Simulation summary

Calculations on SrBiCuS3 in P21/m with r2SCAN yield a band-gap shift per unit pressure of 78.9 meV/GPa, a theoretical volume deformation potential of the band gap a<sub>V</sub> of -4.34 eV, a theoretical hydrostatic deformation potential of the lowest direct gap (dE/d ln V) of -4.45 eV and a bulk modulus −V(∂P/∂V) of 55.0 GPa.